According to r2SCAN+rVV10, a sulfur dopant on a tellurium site (S_{Te}) in α-Sb2Te3 (on the 6c site with 3 Sb neighbours at a mean 3.00 Å) has a distance from the S atom to its nearest neighbour, Sb (charge 0) of 2.67 Å and a displacement of the S atom from the lattice site (charge 0) of 0.47 Å.